formula	symmetry	functional	result
HfZrPtSe6	P3m1	DFT-r2SCAN	computed band-gap energy 0.0 eV
Ni<sub>9</sub>In<sub>3</sub>C	P4/mmm	MACE-MPA-0 (machine-learned potential)	ΔE<sub>f</sub> -0.1 eV per atom